First-principles data

monoclinic BaCO3 in P21/m was studied in DFT-PBE, where its volumetric mass density equals 4.04 g/cm3, its energy above the lowest-energy combination of other phases equals 10 meV per atom and its energy of cohesion equals 6.10 eV atom⁻¹. When BaCO3 (witherite, Pnma) is measured, the density is 4.308 g/cm³ (299 K, X-ray cell volume).

CaNbF6 in Fm-3m was studied in DFT (r2SCAN), where its volumetric mass density equals 2.70 g/cm3 and its energy of cohesion equals 5.34 eV atom⁻¹.